Formula	Symmetry	Case	Theory	Reciprocal of the direction-averaged inverse hole effective mass [m₀]
AlGeTe3	P-31m, No. 162	two-dimensional (2D) nanosheet, layer number N = 1	rVV10	0.233